1. Mo$_2$Rb$_2$O$_7$ (P-1): r²SCAN+SOC valence-band spin splitting Δ$_v$ 0.00 meV, valence-band spin-splitting constant 0.00 eV Å, conduction-band spin splitting 0.00 meV, CB spin-splitting coefficient α 0.00 eV Å
2. IrAg$_2$F$_7$ (C2/c): DFT (r2SCAN) volume per atom 13.8 Å^3/atom
3. Pd$_2$CeP$_2$ (I4/mmm): DFT (r2SCAN) mean interband ε″ (800–2500 nm) 24
4. Al$_4$Co$_5$Cr (P4/mmm): DFT (r2SCAN) stiffness coefficient c$_{11}$ 319 GPa, stiffness coefficient c$_{12}$ 117 GPa, stiffness coefficient c$_{13}$ 153 GPa, stiffness coefficient c$_{33}$ 288 GPa, stiffness coefficient c$_{44}$ 164 GPa, stiffness coefficient c$_{66}$ 163 GPa
5. CrMn$_2$SbO$_6$ (P2$_1$/c): hybrid DFT (HSE06) calculated energy gap 3.54 eV
6. Sr2NiRuO6 (P4/mnc): hybrid DFT (HSE06) calculated energy gap 0.59 eV
7. PtNiSr$_2$O$_6$ (P2$_1$/c): r²SCAN+U V$_{zz}$(Sr) -3.70 ×10²¹ V/m², electric field gradient asymmetry η at the strontium nucleus 0.99, Sr quadrupolar coupling constant C$_Q$ (absolute value) 27.3 MHz, max. NQR freq. (Sr) 4.17 MHz, V$_{zz}$(Ni) 0.10 ×10²¹ V/m², electric field gradient asymmetry η at the nickel nucleus 0.78
8. Ra4AmO5 (I4): DFT (r2SCAN) plasma energy ħω_p 0.47 eV, rms Fermi velocity ⟨v_F²⟩^(1/2) 1.32 ×10⁵ m/s, product of resistivity and mean free path 472 ×10⁻¹⁶ Ω m², minimum plasma energy ħω_p 0.29 eV, maximum plasma frequency 0.54 eV, product of bulk resistivity and mean free path (ρ$_{0λ}$) along the optimal axis 360 ×10⁻¹⁶ Ω m²
9. IrGaSr$_2$O$_6$ (P2$_1$/c): DFT (r2SCAN) stiffness coefficient c$_{46}$ -3.7 GPa
10. AlMg$_6$O$_8$ (Fm-3m): hybrid DFT (HSE06) maximum absolute local magnetic moment on O (atomic-sphere integration) 0.14 μ_B
11. La4P3F (Cmmm): r²SCAN+rVV10 Re(ε) at 633 nm 5.8, ε″(633 nm) 3.1
12. Li3Hg2SbO6 (C2/m): DFT (r2SCAN) number of electrons in occupied 5d states per Hg atom 9.9, VBM-referenced center of mass of the occupied Hg 5d partial DOS -5.39 eV, number of electrons in occupied 5s states per Sb atom 0.7, VBM-referenced center of mass of the occupied Sb 5s partial DOS -7.91 eV, number of electrons in occupied 5p states per Sb atom 1.1, VBM-referenced center of mass of the occupied Sb 5p partial DOS -4.57 eV